DFT results

Formula	Space group	System	Functional	Remark	Substitution energy [eV]
Hf<sub>2</sub>NaN<sub>3</sub>	P-3m1, trigonal	substitutional Sr impurity at the Na site, substituted fraction x = 1/4	HSE	doubtful: it includes the strain energy of another functional's geometry	-0.2
D022 vanadium trialuminide	-	substitutional Li impurity at the vanadium site, substituted fraction x = 1/9	mBEEF	-	1.4
GaMoNbTi	P4mm, tetragonal	substitutional Ge impurity at the Ga site, substituted fraction x = 1/8	SevenNet-l3i5 (machine-learned potential)	-	-0.4
Cd<sub>7</sub>Se<sub>2</sub>Te<sub>5</sub>	R3m, rhombohedral	substitutional Zn impurity at the Cd site (site 4 of 7), substituted fraction x = 1/21	MACE-MPA-0 (machine-learned potential)	-	0.2